Computed values

According to DFT-PBEsol, SrLaAuGe [F-43m] has a bulk modulus B of 59 GPa.

According to GAM, Al2AsSb [I-42d] has a bulk modulus B of 52 GPa.

According to PET-OMat-S (machine-learned potential), Cs2AgCuBr6 [I4/mmm] has a bulk modulus B of 11 GPa.

According to MACE-MPA-0 (machine-learned potential), Ni3PdGe4 [Cc] has a bulk modulus B of 121 GPa.

According to PET-MAD-S 1.6 (machine-learned potential), Sc2Pd2Ge3 [Cmcm] has a bulk modulus B of 109 GPa.

According to DFT-PBEsol, Hf4IrAs [P4/mcc] has a bulk modulus B of 150 GPa.

According to PET-OMat-S+D3(BJ) (machine-learned potential), MgCdHg2Te4 [R3m] has a bulk modulus B of 39 GPa.

At the PET-OMAD-S (machine-learned potential) level, CaLaPtSi [Pm] shows a bulk modulus B of 67 GPa.

According to DFT-HSE06, Hf2VSi2Ge [Cmmm] has a bulk modulus B of 134 GPa.

At the SevenNet-0 (machine-learned potential) level, CrIr3 [P6_3/mmc] shows a bulk modulus B of 304 GPa.

According to Stillinger-Weber (force field), HgZn2S3 [Fdd2] has a bulk modulus B of 78 GPa.

At the PET-OMAD-S (machine-learned potential) level, Ta2Nb3V2N7 [P3m1] shows a bulk modulus B of 309 GPa.

At the SevenNet-0 (machine-learned potential) level, Co5Pd [P-3m1] shows a bulk modulus B of 174 GPa.

At the PET-OMat-S+D3(BJ) (machine-learned potential) level, BaFeO6I [P312] (remark: not the ground state) shows a bulk modulus B of 86 GPa.

According to PET-OMat-S (machine-learned potential), Hf2ZrPdNiCuAl3 [Pm] has a bulk modulus B of 126 GPa.

At the PET-OMat-S (machine-learned potential) level, HgMg2ZnTe4 [Pmm2] shows a bulk modulus B of 36 GPa.